{"compound": "orthorhombic AgCs2S4Ta", "space_group": "Fddd, orthorhombic", "method": "r²SCAN", "density [g/cm3]": 4.25, "E_hull (compound itself excluded from the hull) [meV per atom]": -14, "E_coh per atom [eV per atom]": 4.27}
{"compound": "monoclinic AsNaNb2O8", "space_group": "P21/c, monoclinic", "method": "r²SCAN", "theoretical energy band gap [eV]": 3.38}
{"compound": "monoclinic fergusonite LuNbO4", "system": "Si(Nb)", "method": "the study of a defect (r2SCAN, along one configuration coordinate)", "full width at half height of the defect luminescence band at 300 K [eV]": 0.73, "total Huang-Rhys (HR) factor of the defect centre": 23.7}
{"compound": "tetragonal Ge2Nb3", "space_group": "P4/mbm, tetragonal", "method": "r²SCAN", "density [g/cm3]": 8.41, "E_hull (compound itself excluded from the hull) [meV per atom]": 42, "E_coh per atom [eV per atom]": 5.89, "DOS at EF [per eV per atom]": 0.61}
{"compound": "La11Au12Bi16Sb", "space_group": "P-4", "method": "GGA-PBEsol", "density [g/cm3]": 11.34, "E_hull (compound itself excluded from the hull) [meV per atom]": 32, "DOS at EF [per eV per atom]": 0.01}
{"compound": "Bi2SnSe4", "space_group": "R-3m", "method": "r²SCAN", "ΔHf [eV per atom]": -0.43}
{"compound": "orthorhombic Bi2O5Ti", "space_group": "Cmc21, orthorhombic", "method": "r2SCAN, harmonic", "minimum optical phonon frequency at q = 0 (r2SCAN, imaginary given as negative) [cm-1]": 59, "highest optical phonon frequency at the Gamma point calculated with r2SCAN without LO/TO splitting [cm-1]": 864, "lowest phonon frequency at cell-doubling wave vectors from r2SCAN (negative values denote imaginary modes) [cm-1]": 31, "r²SCAN minimum phonon frequency (negative if imaginary, otherwise set to 0) [cm-1]": 0, "maximum phonon wavenumber at the r2SCAN level [cm-1]": 879, "first moment of the normalized r2SCAN phonon density of states [cm-1]": 306}
{"compound": "HgC2NH8Br3", "space_group": "P21/m", "method": "derived from HSE06, and from the study of self-trapping (r2SCAN+rVV10, with the carrier's self-interaction removed), with any spin-orbit correction", "theoretical Eg (incl. any SOC shift) − STH level depth [eV]": 1.26}